Computed values

InGaSb2(100) surface (Pmn21), 8.9-Å-thick slab | DFT-PBEsol | mean NN distance 2.677 Å | slab thickness between the outermost nuclei 7.466 Å | smallest interatomic separation 2.608 Å
ZnTe, (10-10) film, about 11 Å thick, with Se for the outermost Te | DFT-HSE06 | theoretical lowest direct bandgap 2.516 eV
barium selenite(010) surface (P21/m), 8.5-Å-thick slab | HSE06@PBE | theoretical band gap 5.05 eV
ZnCd3Te3Se (R3m) | PET-OMat-S (machine-learned potential) | Hill shear modulus 15.51 GPa | Young's modulus E in the Hill approximation 41.02 GPa | ω_max(Γ) of the simulation cell 165.5 cm-1 | formation energy referenced to the P-43m phases of ZnCd3Te4 and ZnCd3Se4 9.746 meV per atom
BN (Fmm2) | non-SCC DFTB+LJ (tight binding) | m_e* 0.73 m_e
CoCuAl2(010) surface (Pmc21), 5.1-Å-thick slab | DFT-PBE | work function 4.48 eV
BaAg2SnS4(010) surface (I222), 7.1-Å-thick slab | SevenNet-0 (machine-learned potential) | E_surf 0.17 J/m^2
Fe3Co (Pmma) | DFT (LDA) | density of states within about 0.2 eV of the Fermi energy 0.840 states/eV per atom | spin polarization around the Fermi energy 13.13 % | max. atomic spin moment m_s 2.552 Bohr magnetons
Si4CGe3 (Amm2), P at the Ge position (site 2 of 2), on 1 of 12 sublattice sites | PET-MAD-S 1.6 (machine-learned potential) | substitutional energy -0.60 eV
IrCo2(100) surface (Immm), 5.1-Å-thick slab | DFT-PBE (remark: doubtful) | density of states within about 0.2 eV of the Fermi energy 2.397 states/eV per atom
BaSrTiHfO6 (I-4) | DFT-PBEsol | volume 13.0 Å^3/atom
L10 NiCu (P4/mmm), (110) surface, 10.6 Å film | DFT (LDA) (remark: doubtful: it includes the strain energy of another functional's geometry) | E_surf 2.44 J/m^2
IrPd2NiGe2 (P21/m) | DFT-PBE | theoretical band gap 0.00 eV
A-type lutetia(10-11) surface, 8.1-Å-thick slab | DFT (LDA) | VBM depth below vacuum 5.86 eV
VTiCN (R3m) | DFT (LDA) | density of states within about 0.2 eV of the Fermi energy 0.414 states/eV per atom | mean Fermi speed 4.337 10⁵ m/s
VCo2Si6 (P-3m1), As substituting for Si (next to 1 Co, 3 Si and 3 V), 1 in 24 | DFT-PBE | a-axis length 3.665 Å | c-axis lattice parameter 10.65 Å | average of the 7 shortest interatomic distances from the doping site 2.542 Å | relative variation of the volume per atom 0.610 %